Calculated properties

When a perovskite SrZrO3 supercell of 8 formula units with 1 Zr replaced by Mg and 1 O removed (lowest-energy config. found, stress = 0, SG P1, pseudocubic a ≤ b ≤ c, single domain, 0 K, const. strain) is calculated with DFT-PBEsol (remark: the same calculation in r2SCAN+rVV10 missed its lab check; the cell is polar, so this may be a frozen ferroelectric's response), the mean static permittivity is 30.9, the static permittivity along a is 28.7, the static permittivity along b is 35.2 and the static permittivity along c is 28.7.
We ran DFT (LDA) on an anatase TiO2 supercell of 16 formula units with 1 Zn and 2 Ta substituting for Ti (lowest-energy arrangement identified, zero stress, space group P-4m2, ideal anatase setting with a ≤ b, monodomain, clamped (constant-strain) response at 0 K) (remark: the same calculation in r2SCAN+rVV10 missed its lab check) and found that its mean static permittivity is 41.3, its static permittivity along a is 49.8, its static permittivity along b is 49.8 and its static permittivity along c is 24.3.
We ran r2SCAN+rVV10 with PBEsol's Born charges and ε∞ on a (101) superlattice of rutile TiO2 and ZrO2 (1 and 3 cation planes in turn, stress-free, space group Pc, the ideal rutile cell's axes, single domain at 0 K and fixed strain) (remark: this method missed its lab check; the cell is polar, so this may be a frozen ferroelectric's response; undoped rutile TiO2 comes out much too soft) and found that its mean static permittivity is 39.5, its static permittivity normal to the layers is 42.8, its static permittivity along a is 35.5, its static permittivity along b is 41.9 and its static permittivity along c is 41.1.
We ran DFT (LDA) on Sr-doped monoclinic ZrO2 (P21/c) with 3.12% of cation sites doped, charge-compensating O vacancies on 1.56% of O sites and uncompensated O vacancies on a further 3.12% (cell and ions relaxed to zero stress, single Zr31SrO61 SQS cell) (remark: not checked against measurements; the gap is narrow, which makes responses unsure) and found that its mean static permittivity (at fixed strain) is 21.0, its mean optical permittivity is 6.42, its lowest principal static permittivity (at fixed strain) is 17.0, its middle principal static permittivity (at fixed strain) is 21.1 and its highest principal static permittivity (at fixed strain) is 25.0.
We ran DFT-HSE06 on HfO2 in the tetragonal P42/nmc structure with Tb replacing 6.25% of the cations, charge-balanced by vacancies on 1.56% of the O sites (cell and ions relaxed to zero stress, single Hf30Tb2O63 SQS cell) (remark: the same calculation in r2SCAN+rVV10 missed its lab check; the tetragonal cell is distorted, and is tetragonal only on average; functionals disagree widely) and found that its mean static permittivity (at fixed strain) is 39.6, its lowest principal static permittivity (at fixed strain) is 20.9, its middle principal static permittivity (at fixed strain) is 40.2 and its highest principal static permittivity (at fixed strain) is 57.7.
When Ba/Hf co-doped SrTiO3 perovskite (1 Ba replacing Sr and 1 Hf replacing Ti per 8 f.u.) (one quasi-random cell, stress-free, space group R3, pseudocubic axes a ≤ b ≤ c, single domain at 0 K and fixed strain) is calculated with r2SCAN+rVV10 with PBEsol's Born charges and ε∞ (remark: this method missed its lab check; the cell is polar, so this may be a frozen ferroelectric's response; omits the quantum motion that keeps real SrTiO3 non-polar), the mean static permittivity is 99.0, the static permittivity along a is 99.0, the static permittivity along b is 99.0 and the static permittivity along c is 99.0.
When tetragonal (P42/nmc) ZrO2 with N on 1.56% of the anion sites and H on 1.56% of the anion sites (stress-free, Zr32O62NH cell) is calculated with r2SCAN+rVV10 (remark: this method missed its lab check), the mean static permittivity (at fixed strain) is 47.0, the lowest principal static permittivity (at fixed strain) is 18.9, the middle principal static permittivity (at fixed strain) is 59.2 and the highest principal static permittivity (at fixed strain) is 63.1.
We ran DFT-HSE06 on polar o-Hf0.5Zr0.5O2 co-doped on the cation sublattice with Ca (3.12%) and W (3.12%) (cell and ions relaxed to zero stress, single Hf15Zr15CaWO64 SQS cell) and found that its mean static permittivity (at fixed strain) is 23.8, its static permittivity along the long axis a (at fixed strain) is 20.3, its static permittivity along b (at fixed strain) is 25.6 and its static permittivity along the polar axis c (at fixed strain) is 25.3.
When polar orthorhombic (Pca21) Hf0.5Zr0.5O2 with Sn on 6.25% of the cation sites ((111) film at +2% biaxial strain, one quasi-random Hf15Zr15Sn2O64 cell) is calculated with DFT-PBEsol (remark: not checked against measurements), the mean static permittivity (at fixed strain) is 26.6, the static permittivity normal to the film (at fixed strain) is 24.7, the mean optical permittivity is 5.30, the static permittivity along the long axis a (at fixed strain) is 21.5, the static permittivity along b (at fixed strain) is 29.1 and the static permittivity along the polar axis c (at fixed strain) is 29.2.
We ran DFT-PBEsol on an anatase TiO2 supercell of 16 formula units with 1 Y and 1 Sb substituting for Ti (lowest-energy configuration found, relaxed to zero stress, space group C2, parent anatase axes with a ≤ b, single domain at 0 K and constant strain) (remark: the same calculation in r2SCAN+rVV10 missed its lab check; the cell is polar, so this may be a frozen ferroelectric's response) and found that its mean static permittivity is 47.7, its static permittivity along a is 58.5, its static permittivity along b is 58.5 and its static permittivity along c is 26.3.
When monoclinic ZrO2, space group P21/c, doped with praseodymium (12.5% of cation sites) and containing 3.12% compensating oxygen vacancies (cell and ions relaxed to zero stress, single Zr28Pr4O62 SQS cell) is calculated with r2SCAN+rVV10, the mean static permittivity (at fixed strain) is 20.3, the lowest principal static permittivity (at fixed strain) is 17.3, the middle principal static permittivity (at fixed strain) is 21.0 and the highest principal static permittivity (at fixed strain) is 22.6.
When Zn-doped rock-salt CaO (1 Zn replacing Ca in 16 formula units) (stress-free, space group Im-3m, pseudocubic axes a ≤ b ≤ c, single domain at 0 K and fixed strain) is calculated with DFT-PBEsol (remark: the same calculation in r2SCAN+rVV10 missed its lab check; a very soft mode makes the permittivity uncertain along one axis; functionals give different space groups), the mean static permittivity is 83.9, the static permittivity along a is 83.9, the static permittivity along b is 83.9 and the static permittivity along c is 83.9.
We ran DFT (LDA) on P21/c HfO2 with 6.25% of the cations replaced by Ba and 6.25% by W (cell and ions relaxed to zero stress, single Hf28Ba2W2O64 SQS cell) and found that its mean static permittivity (at fixed strain) is 21.5, its lowest principal static permittivity (at fixed strain) is 17.3, its middle principal static permittivity (at fixed strain) is 21.3 and its highest principal static permittivity (at fixed strain) is 25.9.
When tetragonal (P42/nmc) ZrO2 with Mg on 3.12% of the cation sites, compensating vacancies on 1.56% of the O sites and uncompensated vacancies on 3.12% of the O sites (stress-free, one quasi-random Zr31MgO61 cell) is calculated with DFT-PBEsol (remark: the same calculation in r2SCAN+rVV10 missed its lab check), the mean static permittivity (at fixed strain) is 51.8, the lowest principal static permittivity (at fixed strain) is 21.6, the middle principal static permittivity (at fixed strain) is 62.3 and the highest principal static permittivity (at fixed strain) is 71.5.
We ran DFT-PBEsol on Zn-doped rock-salt CaO (2 Zn replacing Ca in 16 formula units) (one quasi-random cell, stress-free, space group Fmm2, pseudocubic axes a ≤ b ≤ c, single domain at 0 K and fixed strain) (remark: the same calculation in r2SCAN+rVV10 missed its lab check; functionals disagree on whether it's polar; the cell is polar, so this may be a frozen ferroelectric's response) and found that its mean static permittivity is 40.5, its static permittivity along a is 43.0, its static permittivity along b is 39.2 and its static permittivity along c is 39.2.
When polar Pca2₁ HfO2 with cation-site Al and anion-site H fractions of 3.12% and 1.56% respectively (cell and ions relaxed to zero stress, single Hf31AlO63H SQS cell) is calculated with DFT (LDA), the mean static permittivity (at fixed strain) is 21.1, the static permittivity along the long axis a (at fixed strain) is 18.7, the static permittivity along b (at fixed strain) is 23.3 and the static permittivity along the polar axis c (at fixed strain) is 21.2.
When a perovskite SrZrO3 supercell of 8 formula units with 2 Sr replaced by Na and 1 O removed (most stable configuration found, fully relaxed, Pm symmetry, pseudocubic a ≤ b ≤ c, clamped single-domain values at 0 K) is calculated with r2SCAN+rVV10 with PBEsol's Born charges and ε∞ (remark: this method missed its lab check; the cell is polar, so this may be a frozen ferroelectric's response; its force constants are noisier than usual), the mean static permittivity is 30.4, the static permittivity along a is 31.0, the static permittivity along b is 28.0 and the static permittivity along c is 32.4.
We ran r2SCAN+rVV10 with PBEsol's Born charges and ε∞ on Zr-site co-substituted BaZrO3 perovskite (1 Ga + 1 Ta, 8-f.u. cell) (lowest-energy ordering found, stress-free, P4/m symmetry, pseudocubic a ≤ b ≤ c, single-domain clamped crystal at 0 K) (remark: this method missed its lab check; its symmetry isn't settled) and found that its mean static permittivity is 46.1, its static permittivity along a is 48.6, its static permittivity along b is 44.9 and its static permittivity along c is 44.9.
We ran DFT (LDA) on t-phase Hf0.5Zr0.5O2 (P42/nmc) doped with 12.5% Y (cation-site basis) and 6.25% F (anion-site basis) (cell and ions relaxed to zero stress, single Hf14Zr14Y4O60F4 SQS cell) (remark: the same calculation in r2SCAN+rVV10 missed its lab check; the cell is held, and may deform if free; linear only in small fields; functionals disagree widely) and found that its mean static permittivity (at fixed strain) is 40.7, its lowest principal static permittivity (at fixed strain) is 21.1, its middle principal static permittivity (at fixed strain) is 44.3 and its highest principal static permittivity (at fixed strain) is 56.8.
When monoclinic HfO2, space group P21/c, doped with lutetium (6.25% of cation sites) and containing 1.56% compensating oxygen vacancies (epitaxially strained to the (001) plane of the polar phase at +2% biaxial strain, in its own lowest-energy orientation, single Hf30Lu2O63 SQS) is calculated with DFT (LDA) (remark: not checked against measurements), the mean static permittivity (at fixed strain) is 17.0, the static permittivity normal to the film (at fixed strain, with its long axis in the film's plane and its twofold axis in the film's plane) is 19.4, the mean optical permittivity is 4.90, the lowest principal static permittivity (at fixed strain) is 14.4, the middle principal static permittivity (at fixed strain) is 17.3 and the highest principal static permittivity (at fixed strain) is 19.4.
We ran DFT-PBEsol on Na/F co-doped SrZrO3 perovskite (1 Na replacing Sr and 1 F replacing O per 8 f.u.) (most stable configuration found, fully relaxed, Pm symmetry, pseudocubic a ≤ b ≤ c, clamped single-domain values at 0 K) (remark: the same calculation in r2SCAN+rVV10 missed its lab check; the cell is polar, so this may be a frozen ferroelectric's response; its force constants are noisier than usual) and found that its mean static permittivity is 35.4, its static permittivity along a is 36.8, its static permittivity along b is 33.8 and its static permittivity along c is 35.7.
We ran r2SCAN+rVV10 on orthorhombic Pca2_1 ZrO2 with Y and Si on 12.5% and 6.25% of the cation sites and compensating V_O on 3.12% of the O sites (cell and ions relaxed to zero stress, single Zr26Y4Si2O62 SQS cell) and found that its mean static permittivity (at fixed strain) is 30.4, its static permittivity along the long axis a (at fixed strain) is 21.9, its static permittivity along b (at fixed strain) is 26.8 and its static permittivity along the polar axis c (at fixed strain) is 42.7.
We ran DFT (LDA) on HfO2 in the monoclinic P21/c phase, anion-doped with S on 3.12% of anion sites (relaxed lattice, Hf32O62S2 simulation cell) and found that its mean static permittivity (at fixed strain) is 18.5, its lowest principal static permittivity (at fixed strain) is 15.2, its middle principal static permittivity (at fixed strain) is 19.2 and its highest principal static permittivity (at fixed strain) is 21.2.
We ran r2SCAN+rVV10 with PBEsol's Born charges and ε∞ on the perovskite modification of NaTaO3 ((110) thin film at a biaxial misfit strain of -2%, Pnma symmetry, a ≤ b in pseudocubic notation, single-domain state at 0 K, mechanically clamped) (remark: this method missed its lab check; its force constants are noisier than usual; the soft mode is very sensitive to the pseudopotentials) and found that its mean static permittivity is 98.9, its static permittivity normal to the film is 151, its static permittivity along a is 122, its static permittivity along b is 122 and its static permittivity along c is 52.9.